Calculated properties

| formula | system | theory | remark | ZPE correction to the coadsorption energy of the two reactant molecules before reaction [eV] |
|---|---|---|---|---|
| β-Si3N4(0001) with 6.0 OH and 6.0 NH per nm² | etch step (*N)2(*NH)SiF + HF(g) + NH3(g) → (*N)2SiF2···*NH2 + NH3(g) (HF adding across the Si-N back bond (to *NH), with NH3 as the proton's relay), 1.50 nm² cell | r2SCAN+rVV10 | a proton is already shared or passed in the adsorbed state; the surface is metastable, as it has a lower form | 0.18 |
| amorphous SiO₂ with an OH coverage of 4.1 nm⁻² | etch step (*O)3SiF + HF(g) + NH3(g) → (*O)2SiF2 + *OH + NH3(g) (HF breaking the Si-O back bond, with NH3 as the proton's relay), initial Si site coordination: 1 F at 1.59 Å + 3 O at 1.60/1.63/1.63 Å, A_cell = 1.45 nm² | r2SCAN+rVV10 | a proton is already shared or passed in the adsorbed state; one patch of a glass that a learned potential made; one site of one small amorphous model; the reference surface relaxed to a lower form; the surface is metastable, as it has a lower form | 0.21 |